Simulation summary

At the r2SCAN+rVV10 level, Hf₀.₅Zr₀.₅O₂ in the tetragonal P42/nmc phase with 6.25% titanium substitution on the cation sublattice (coherent with the (111) plane of the polar phase at +3% biaxial strain, in its own most stable orientation, one SQS supercell (Hf₁₅Zr₁₅Ti₂O₆₄)) (remark: the tetragonal cell is distorted, and is tetragonal only on average) shows a mean Ti charge state from Bader partitioning, positive for electron loss of 2.35 e, a mean Hf charge state from Bader partitioning, positive for electron loss of 2.73 e, a mean Zr charge state from Bader partitioning, positive for electron loss of 2.69 e and a mean O charge state from Bader partitioning, positive for electron loss of -1.34 e. At the r2SCAN+rVV10 level, HfO₂:Ti (Pca2₁, Ti on 6.25% of cation sites) ((111) film, +2% biaxial strain, one Hf₃₀Ti₂O₆₄ SQS) shows a mean Ti charge state from Bader partitioning, positive for electron loss of 2.36 e, a mean Hf charge state from Bader partitioning, positive for electron loss of 2.73 e and a mean O charge state from Bader partitioning, positive for electron loss of -1.35 e. At the r2SCAN+rVV10 level, polar orthorhombic (Pca21) ZrO2 with Ti on 6.25% of the cation sites (clamped to the polar phase's (001) plane at +1% biaxial strain, in its own lowest orientation, one quasi-random Zr30Ti2O64 cell) shows a mean Ti charge state from Bader partitioning, positive for electron loss of 2.35 e, a mean Zr charge state from Bader partitioning, positive for electron loss of 2.69 e and a mean O charge state from Bader partitioning, positive for electron loss of -1.33 e.